[B3LYP-D4/C-PCM with no outer waters] [MoCl4(H2O)2] dissolved in water, distorted octahedral, triplet: shortest bonded Mo–Cl distance = 2.324 Å, longest bonded Mo–Cl distance = 2.342 Å, Mo–O(H2O) bond length = 2.235 Å
[B3LYP-D4/C-PCM with no outer waters] [MoCl2(OH)2(H2O)2]⁻(aq), octahedral quartet, three unpaired electrons: shortest bonded Mo–Cl distance = 2.459 Å, longest bonded Mo–Cl distance = 2.517 Å, shortest Mo–O(hydroxide) distance = 2.045 Å, d_max(Mo–OH) = 2.054 Å, minimum Mo–O(H2O) bond distance = 2.242 Å, longest Mo–O(aqua) distance = 2.272 Å
[B3LYP-D4/C-PCM with no outer waters] [MoCl2(OH)3(H2O)]⁻(aq), distorted octahedral, triplet: shortest bonded Mo–Cl distance = 2.454 Å, longest bonded Mo–Cl distance = 2.463 Å, shortest Mo–O(hydroxide) distance = 1.922 Å, d_max(Mo–OH) = 1.966 Å, Mo–O(H2O) bond length = 2.332 Å